DFT results

crystal, symmetry, case, experimental value, functional, electron affinity χ [eV]
Ge2SiN4, P21/m, "(010) slab, d_slab = 7.6 Å", -, HSE06@PBE, 4.63
ordered W0.5Mo0.5Te2, Pmma, "2D sheet, 2 ML", -, rVV10, 3.93
aluminium chloride (AlCl3), C2/m, "2D sheet, 1 ML", -, PBE0@PBE, 1.42
silicon dioxide (SiO2), I-4, "(110) slab, d_slab = 6.2 Å", "SiO2 (amorphous): electron affinity 0.9 eV (300 K, approximate)", LDA, 4.70
Ga3TeS2, -, 2D sheet, -, LDA, 4.10
In3PSb2, I-4m2, "(100) slab, d_slab = 4.5 Å", -, PBE, 4.01
PtPdTe4, P21/c, "(010) slab, d_slab = 6.8 Å", -, PBEsol, 4.68
CrTaO4, I41md, "(110) surface, 9.3 Å film", -, PBEsol, 5.22
indium monotelluride (InTe), R3m, "2D sheet, 2 ML", -, PBE+D3(BJ), 4.03
CdI2-type tin(IV) selenide, -, "2D sheet, 2 ML", SnSe2 (P-3m1): electron affinity 5.18 eV (n-type), RPBE+D3, 5.34
LuF3, P-3m1, "(10-10) surface, 16.5 Å film", -, PBEsol, 2.02
Hg2SiO4, Fddd, "2D sheet, 2 ML", -, PBE+D3, 3.96